First-principles data

Calculations on Y$_{3}$In$_{4}$ in R$\bar{3}$ with r²SCAN yield an atomic volume of 26 Å³/atom.